Q: What does MS-PBEl give for V3S4 (C2/m)?
A: The calculated VBM–CBM gap is 0.00 eV.

Task: estimate the GLLB-SC result for a two-dimensional crystal of Bi2STeI2 (Pm) (number of layers: 1).
Answer: calculated VBM–CBM gap 2.58 eV

Task: estimate the PBEsol result for a (110)-oriented surface of AgSrO2 (C2/m) (film thickness 8.6 Å).
Answer: calculated VBM–CBM gap 0.00 eV

Task: estimate the LDA result for a (001)-oriented surface of NbAlO4 (P2/c) (film thickness 9.7 Å).
Answer: calculated VBM–CBM gap 2.73 eV

Q: What does HSE06 give for NbV2Cr21 (C2/m)?
A: The calculated VBM–CBM gap is 0.00 eV.

Task: estimate the optB86b-vdW result for ScYAs (P4/nmm).
Answer: calculated VBM–CBM gap 0.00 eV

Q: What does r²SCAN give for SmNaTe2 (R-3m) (remark: doubtful: the cell isn't fully relaxed)?
A: The calculated VBM–CBM gap is 0.00 eV.

Q: What does HSE06 give for a (001)-oriented surface of PuB12 (Fm-3m) (film thickness 7.4 Å)?
A: The calculated VBM–CBM gap is 0.00 eV.